Computed values

We ran DFT (r2SCAN) on a neutral O vacancy defect (v_O) in Bi₂MgHfO₆ (space group R3, rhombohedral) (O-rich) and found that its defect formation energy is 4.70 eV.